Simulation summary

GaN (wurtzite), Mg content 8.33% and Ta content 4.17% of cation sites, stress-free, one quasi-random Ga42Mg4Ta2N48 cell by GGA-PBEsol (remark: not checked against measurements) => kt² 2.3 %
AlN (wurtzite), La content 8.33% of all cation sites, adjacent basal planes filled in turn by La, stress-free, Al44La4N48 cell by GGA-PBEsol (remark: the same calculation in r2SCAN+rVV10 missed its lab check) => kt² 8.4 %
wurtzite AlN with 16.7% In on the cation sublattice, (0001) film at -3% biaxial strain, one quasi-random Al40In8N48 cell by r²SCAN (remark: the same calculation in r2SCAN+rVV10 missed its lab check) => kt² 2.1 %
wurtzite AlN with Y on 16.7% of the cation sites, (0001) film at -1% biaxial strain, one quasi-random Al40Y8N48 cell by r2SCAN+rVV10 (remark: this method missed its lab check) => kt² 7.7 %
wurtzite-structure ZnO with 4.17% cation-site occupancy by lanthanum and 2.08% charge-compensating metal-site vacancies, stress-free, one quasi-random Zn45La2O48 cell by GGA-PBEsol (remark: not checked against measurements) => kt² 8.0 %
wurtzite Ga$_{0.75}$Sc$_{0.25}$N with 16.7% Lu on the cation sublattice, stress-free, one quasi-random Ga28Sc12Lu8N48 cell by r2SCAN+rVV10 (remark: not checked against measurements) => kt² 18.0 %
wurtzite Al0.67Sc0.33N with In on 12.5% of the cation sites, stress-free, one quasi-random Al26Sc16In6N48 cell by DFT-LDA (remark: the same calculation in r2SCAN+rVV10 missed its lab check) => kt² 21.5 %
wurtzite GaN with Li on 2.08% of the cation sites and Ti on 4.17% of the cation sites, stress-free, one quasi-random Ga45Ti2LiN48 cell by GGA-PBEsol (remark: not checked against measurements) => kt² 1.7 %
B4 AlN with 4.17% cation deficiency and 4.17% nitrogen deficiency in the form of charge-compensating vacancies, stress-free, Al46N46 cell by GGA-PBEsol (remark: the same calculation in r2SCAN+rVV10 missed its lab check) => kt² 8.6 %
wurtzite-structure Al$_{0.75}$Sc$_{0.25}$N with 6.25% cation-site occupancy by hafnium and 2.08% charge-compensating metal-site vacancies, (0001) film at -2% biaxial strain, one quasi-random Al32Sc12Hf3N48 cell by GGA-PBEsol (remark: the same calculation in r2SCAN+rVV10 missed its lab check) => kt² 16.7 %
wurtzite GaN with Lu on 8.33% of the cation sites, (0001) film at -1% biaxial strain, one quasi-random Ga44Lu4N48 cell by r²SCAN (remark: not checked against measurements) => kt² 1.7 %
wurtzite Al0.67Sc0.33N with Ga on 16.7% of the cation sites, (0001) film at +3% biaxial strain, one quasi-random Al24Sc16Ga8N48 cell by r²SCAN (remark: the same calculation in r2SCAN+rVV10 missed its lab check) => kt² 32.3 %